First-principles data

HSE06 gives CaRuNiGa2 (I-4m2) a formation energy per atom of -0.4 eV/atom. r²SCAN predicts that InLiSe$_{2}$ (P$\bar{4}$m2, no. 115) has a formation energy per atom of -1.1 eV/atom. MACE-MPA-0 (machine-learned potential) predicts that CaMg2Cd3 (P4/mmm) has a formation energy per atom of -0.2 eV/atom. PBEsol gives AlAg$_{2}$BSe$_{4}$ (I$\bar{4}$, no. 82) a formation energy per atom of -0.3 eV/atom. r²SCAN-L predicts that ZnBaSi$_{3}$ (I$\bar{4}$m2, no. 119) has a formation energy per atom of -0.1 eV/atom. WC predicts that RbLi2YCl6 (R-3) (remark: doubtful: it includes the strain energy of another functional's geometry) has a formation energy per atom of -2.1 eV/atom. PET-MAD-S 1.6 (machine-learned potential) predicts that AgNaF$_{2}$ (P2$_{1}$/m, no. 11) has a formation energy per atom of -2.1 eV/atom. PET-OMat-S (machine-learned potential) predicts that CuAu$_{4}$ (I4/mmm, no. 139) has a formation energy per atom of 0.0 eV/atom. LDA predicts that GaCdAsS (R3m, no. 160) (remark: doubtful: it includes the strain energy of another functional's geometry) has a formation energy per atom of -0.5 eV/atom. HSE06 gives Al$_{2}$AgRu$_{2}$Ti (Cmmm, no. 65) a formation energy per atom of -0.6 eV/atom. r²SCAN gives Al2InGaPSb3 (Amm2) a formation energy per atom of -0.2 eV/atom. LDA gives AsPTe$_{3}$ (P2/m, no. 10) a formation energy per atom of 0.1 eV/atom. r²SCAN+rVV10 gives AlW$_{6}$Ge (Pm$\bar{3}$, no. 200) a formation energy per atom of 0.0 eV/atom. revTPSS gives Al$_{2}$Ta$_{3}$Si$_{4}$ (C2, no. 5) (remark: doubtful: it includes the strain energy of another functional's geometry) a formation energy per atom of -0.5 eV/atom. PET-MAD-S 1.6 (machine-learned potential) gives Rb$_{2}$SbF$_{5}$ (Cmcm, no. 63) a formation energy per atom of -2.8 eV/atom. PET-OMat-S (machine-learned potential) predicts that MgCdGe2As4 (I-4) has a formation energy per atom of -0.2 eV/atom.